DFT results

A sheet of TiSn4S8Se2 in C2/m (2 layers) was studied in r2SCAN+D3(BJ), where its mean NN distance equals 2.545 Å, its geometric thickness (center to center of the outermost atoms) equals 9.240 Å and its average interlayer spacing equals 6.032 Å.
The (10$\bar{1}$1) facet of Fe$_{2}$CoNi$_{2}$ in R$\bar{3}$m (8.5 Å thick film) was studied in MEAM (force field), where its surface energy γ equals 2.18 J m⁻².